DFT results

Compound, Case, Functional, Remark, Result
adsorbate-free Cu(111), "Ge atom (in C3H9GeO3; bonded to 3 O, and to Cu of the surface) of reacted Ge(OMe)4 (split into C3H9GeO3 (on Cu) and CH3O (on Cu)), adsorbate coverage of 1.14 per nm²", RPBE ΔSCF on r2SCAN+rVV10 geometries, not checked against measurements; a 3p hole stands in for the 3d one; other products may be lower, "core-level Ge 3d5/2 binding-energy shift (relative to Ge bonded to 4 O in gaseous Ge(OMe)4, after adding the adsorbate-free surface's work function) -2.39 eV"
"bare NiSi(010), in the setting Pnma, whose b is the shortest axis", "Ge atom (bonded to 3 H, and to 2 Ni of the surface) of intact adsorbed GeH4, coverage 0.89 per nm²", RPBE ΔSCF on r2SCAN+rVV10 geometries, "not checked against measurements; the thin slab distorts; the surface is metastable, as it has a lower form; partly dissociated, with a bond stretched by over 18%; a 3p hole stands in for the 3d one; at best metastable, as a reacted form is lower", "Ge 3d5/2 binding energy shift relative to Ge bonded to 4 H in gas-phase GeH4, with the work function of the adsorbate-free surface added -2.37 eV"